crystal & space group & functional & cell volume per atom [A^3/atom] \\
\hline
CsCuCoS2 & I-4m2 & DFT-PBEsol & 20 \\
Ag2BiSbSe4 & Imma & DFT-r2SCAN & 24 \\
Y4Zn3Sn & R-3m & DFT-PBEsol & 23 \\
Cd3Mg3Se5Te & Cm & DFT-PBEsol & 28 \\